First-principles data

According to HSE06 on r²SCAN+rVV10 geometries, zinc blende Zn0.67Mg0.33O with Al on 4.17% of the cation sites and compensating vacancies on 2.08% of the cation sites (stress-free, one quasi-random Zn29Mg16Al2O48 cell) (remark: not checked against measurements) has a valence band offset relative to the wurtzite phase (anion-aligned) of -0.12 eV and a conduction band minimum relative to that of the wurtzite phase, anion-aligned of -0.13 eV.

According to HSE06 on r²SCAN+rVV10 geometries, layered hexagonal (held flat) GaN with Ca on 25% of the cation sites and Nb on 12.5% of the cation sites (stress-free, one quasi-random Ga30Ca12Nb6N48 cell) (remark: not checked against measurements) has a valence band offset relative to the wurtzite phase (anion-aligned) of -0.14 eV and a conduction band minimum relative to that of the wurtzite phase, anion-aligned of -0.42 eV.

At the HSE06 on r²SCAN+rVV10 geometries level, planar-constrained hexagonal h-BeO with 41.7% of the cations replaced by Mg (0 GPa, Be28Mg20O48 quasirandom supercell, single configuration) (remark: not checked against measurements) shows a valence band offset relative to the wurtzite phase (anion-aligned) of 0.45 eV and a conduction band minimum relative to that of the wurtzite phase, anion-aligned of -0.14 eV.

According to HSE06 on r²SCAN+rVV10 geometries, zinc blende GaN with Zn on 12.5% of the cation sites and Sn on 12.5% of the cation sites (stress-free, one quasi-random Ga36Zn6Sn6N48 cell) (remark: not checked against measurements) has a valence band offset relative to the wurtzite phase (anion-aligned) of -0.23 eV and a conduction band minimum relative to that of the wurtzite phase, anion-aligned of -0.03 eV.